{"compound": "nitrogen substituting for oxygen in amorphous gallium zinc oxide with Ga:Zn = 5:1", "system": "charge +1, as N bonded to an O, with O bonded to Ga at 1.83 Å, and N bonded to Ga at 1.91 Å, Ga at 1.95 Å, Zn at 2.10 Å", "method": "r2SCAN meta-GGA", "remark": "a learned potential made the glass", "O-N bond length [Å]": 1.515, "highest harmonic wavenumber of the defect's atoms, with the host held [cm-1]": 826, "Bader charge of that O [e]": -0.85, "Bader charge of that N [e]": -0.95}